Calculated properties

Formula & Symmetry & Method & Result \\
\hline
H4 Mg1 Nd1 Ni4 & Pmn2_1 & r2SCAN & V/N 10.0 Å³ per atom \\
Bi2 O5 S1 & Aem2 & r2SCAN+rVV10 & V/N 15.3 Å³ per atom \\
Au1 Na1 Pb2 & Cmcm & r2SCAN & formation enthalpy -0.26 eV atom⁻¹ \\
B8 Cr1 Rh18 Zn10 & P4/mbm & r2SCAN & calculated density 9.78 g/cm³; energy above the lowest-energy combination of other phases 28 meV per atom; cohesive energy (E_coh) 4.92 eV atom⁻¹; N(E_F) 0.31 per eV per atom \\